Calculated properties

| crystal | space group | case | method | remark | result |
|---|---|---|---|---|---|
| WTiS2Se2 | R3m | on the lattice of WSnS2Se2 | r²SCAN+rVV10 | - | lowest Γ-point phonon frequency excluding acoustic modes (imaginary reported as negative) 21.00 cm⁻¹ |
| K2TeS2 | Cmc2_1 | - | GGA-PBEsol | - | lowest Γ-point phonon frequency excluding acoustic modes (imaginary reported as negative) 67.77 cm⁻¹ |
| CdSiBi2 | I-42d | -1% uniaxial strain along [100] | GGA-PBEsol | - | lowest Γ-point phonon frequency excluding acoustic modes (imaginary reported as negative) 10.71 cm⁻¹ |
| Sr3PBr3 | Pm-3m | on the lattice of Ca3PBr3 | GGA-PBEsol | - | lowest Γ-point phonon frequency excluding acoustic modes (imaginary reported as negative) -33.79 cm⁻¹; refractive index difference n_e − n_o 0.000 |
| MgSnN2 | P3m1 | - | LDA | - | lowest Γ-point phonon frequency excluding acoustic modes (imaginary reported as negative) 128.1 cm⁻¹ |
| Ta2V2CN | Imm2 | - | GGA-PBEsol | - | lowest Γ-point phonon frequency excluding acoustic modes (imaginary reported as negative) 126.7 cm⁻¹ |
| MnFe2Si | Fm-3m | +1.5% uniaxial strain along [001], other dimensions held | PET-OMat-S (machine-learned potential) | - | lowest Γ-point phonon frequency excluding acoustic modes (imaginary reported as negative) 252.0 cm⁻¹ |
| TiTeHI | R3m | - | rVV10 | - | lowest Γ-point phonon frequency excluding acoustic modes (imaginary reported as negative) 84.62 cm⁻¹ |
| Li4SrSb2 | R-3m | +1.5% shear deformation between [1-100] and [0001] | HSE | - | lowest Γ-point phonon frequency excluding acoustic modes (imaginary reported as negative) 65.34 cm⁻¹ |
| hexagonal MgB2 | - | uniaxially strained by +1.5% along [11-20] | LDA | - | lowest Γ-point phonon frequency excluding acoustic modes (imaginary reported as negative) 340.5 cm⁻¹ |
| LaPtGe2Sn | I4mm | - | r²SCAN | - | lowest Γ-point phonon frequency excluding acoustic modes (imaginary reported as negative) 60.24 cm⁻¹ |
| V10InGa | C2/m | - | GGA-PBEsol | - | lowest Γ-point phonon frequency excluding acoustic modes (imaginary reported as negative) 77.16 cm⁻¹ |
| Cd5S4Te | I-4m2 | - | GGA-PBEsol | - | lowest Γ-point phonon frequency excluding acoustic modes (imaginary reported as negative) 29.72 cm⁻¹ |
| Au4AgSn3 | Pmm2 | - | HSE | - | lowest Γ-point phonon frequency excluding acoustic modes (imaginary reported as negative) 25.49 cm⁻¹ |
| CaZnAl4 | F-43m | - | PET-OMAD-S (machine-learned potential) | - | lowest Γ-point phonon frequency excluding acoustic modes (imaginary reported as negative) -33.19 cm⁻¹ |
| NiAl | Pmmn | - | EAM (force field) | doubtful: it relaxed to a cell whose proportions differ from the given one's by over 8% | lowest Γ-point phonon frequency excluding acoustic modes (imaginary reported as negative) 113.8 cm⁻¹ |
| Ru2Ir | P-6m2 | - | PET-OMat-S (machine-learned potential) | - | lowest Γ-point phonon frequency excluding acoustic modes (imaginary reported as negative) 75.31 cm⁻¹ |
| HfV3Al2C2 | P3m1 | - | GGA-PBEsol | - | lowest Γ-point phonon frequency excluding acoustic modes (imaginary reported as negative) 86.08 cm⁻¹; basal-plane ρ_e-ph at 300 K 22.95 uOhm cm; c-axis electron-phonon resistivity at 300 K 50.72 uOhm cm; λ 0.266; electronic MFP λ_e (T = 300 K) 6.270 nm |
| La2Sc3P4As | Imm2 | +2.4% biaxial strain in the (010) plane | r²SCAN | - | lowest Γ-point phonon frequency excluding acoustic modes (imaginary reported as negative) 42.17 cm⁻¹ |
| Mo4Si2CN | P-3m1 | - | r²SCAN | - | lowest Γ-point phonon frequency excluding acoustic modes (imaginary reported as negative) 35.64 cm⁻¹ |
| 2H-TaS2 | P63/mmc | - | rVV10 | - | lowest Γ-point phonon frequency excluding acoustic modes (imaginary reported as negative) 25.14 cm⁻¹ |
| B4N2PAs | R3m | +2.4% uniaxial strain along [11-20], other dimensions held | r²SCAN | - | lowest Γ-point phonon frequency excluding acoustic modes (imaginary reported as negative) 158.8 cm⁻¹ |
| FrRb2Ag3As2 | R-3m | in the FrRb2Ag3Sb2 lattice | PET-MAD-S 1.6 (machine-learned potential) | - | lowest Γ-point phonon frequency excluding acoustic modes (imaginary reported as negative) 24.91 cm⁻¹ |
| YSc5WO12 | P1 | -1% (001) biaxial strain | r²SCAN | - | lowest Γ-point phonon frequency excluding acoustic modes (imaginary reported as negative) 131.5 cm⁻¹; average ε_∞ 4.701; long-wavelength refractive index n_∞ averaged over polarisation directions 2.168 |